First-principles data

Q: What does r²SCAN give for substitutional boron on the silicon site (B_Si) in sinoite (Si2N2O) (ground-state configuration in each charge state) (remark: not checked against measurements)?
A: The lowest principal value of the elastic dipole (positive if it expands the crystal) (charge -1, Fermi level at the valence band top) is -5.9 eV, the middle principal value of the elastic dipole (positive if it expands the crystal) (charge -1, Fermi level at the valence band top) is -5.0 eV and the highest principal value of the elastic dipole (positive if it expands the crystal) (charge -1, Fermi level at the valence band top) is -4.5 eV.

Q: What does r²SCAN give for antisite zinc on the gallium sublattice (Zn_Ga) in monoclinic InGaZnO4 [P2/m] (ordered cation arrangement, most stable geometry at each charge q) (remark: not checked against measurements)?
A: The lowest principal value of the elastic dipole (positive if it expands the crystal) (charge -1, Fermi level at the valence band top) is -1.0 eV, the middle principal value of the elastic dipole (positive if it expands the crystal) (charge -1, Fermi level at the valence band top) is 2.4 eV and the highest principal value of the elastic dipole (positive if it expands the crystal) (charge -1, Fermi level at the valence band top) is 4.7 eV.

Q: What does RPBE give for Al on Rh's site next to a vacancy of Rh in Rh [Fm-3m] (in the lowest form on its migration path) (remark: a rival form or path lies close; the same calculation in PBEsol missed its lab check)?
A: The lowest principal value of the elastic dipole (positive if it expands the crystal) is -7.5 eV, the middle principal value of the elastic dipole (positive if it expands the crystal) is -7.1 eV and the highest principal value of the elastic dipole (positive if it expands the crystal) is -7.1 eV.

Q: What does DD-r2SCAN give for a vacancy on the silicon sublattice (V_Si) in zinc-blende SiGe (alloy with ordered site occupancies, energetically preferred defect structure taken separately for each charge) (remark: the spin is unsure; not checked against measurements)?
A: The lowest principal value of the elastic dipole (positive if it expands the crystal) (charge 0) is -14.2 eV, the middle principal value of the elastic dipole (positive if it expands the crystal) (charge 0) is -14.2 eV and the highest principal value of the elastic dipole (positive if it expands the crystal) (charge 0) is 2.2 eV.

Q: What does HSE give for Ni on Zn's site next to a vacancy of Zn in wurtzite ZnO [P63mc] (in the lowest form on its migration path) (remark: a rival form or path lies close; the supercell may bias an open shell's anisotropy; not checked against measurements)?
A: The lowest principal value of the elastic dipole (positive if it expands the crystal) (charge -2, Fermi level at the valence band top) is 1.0 eV, the middle principal value of the elastic dipole (positive if it expands the crystal) (charge -2, Fermi level at the valence band top) is 1.6 eV and the highest principal value of the elastic dipole (positive if it expands the crystal) (charge -2, Fermi level at the valence band top) is 3.5 eV.

Task: estimate the r²SCAN result for the hydrogen-hydrogen pair (H_i–H_i) in β-Ga2O3 [C2/m] (ground-state configuration in each charge state) (remark: not checked against measurements).
Answer: lowest principal value of the elastic dipole (positive if it expands the crystal) (charge 0) 5.8 eV, middle principal value of the elastic dipole (positive if it expands the crystal) (charge 0) 6.9 eV and highest principal value of the elastic dipole (positive if it expands the crystal) (charge 0) 10.0 eV

Q: What does HSE give for a vacancy on the oxygen sublattice (V_O) in zircon (ZrSiO4) (ground-state configuration in each charge state) (remark: not checked against measurements)?
A: The lowest principal value of the elastic dipole (positive if it expands the crystal) (charge 0) is -7.8 eV, the middle principal value of the elastic dipole (positive if it expands the crystal) (charge 0) is -3.6 eV and the highest principal value of the elastic dipole (positive if it expands the crystal) (charge 0) is -3.0 eV.

Task: estimate the DD-r2SCAN result for substitutional tantalum on the hafnium site (Ta_Hf) in baddeleyite-type HfO2 (ground-state configuration in each charge state) (remark: not checked against measurements).
Answer: lowest principal value of the elastic dipole (positive if it expands the crystal) (charge +1, Fermi level at the valence band top) -8.7 eV, middle principal value of the elastic dipole (positive if it expands the crystal) (charge +1, Fermi level at the valence band top) -4.3 eV and highest principal value of the elastic dipole (positive if it expands the crystal) (charge +1, Fermi level at the valence band top) -3.3 eV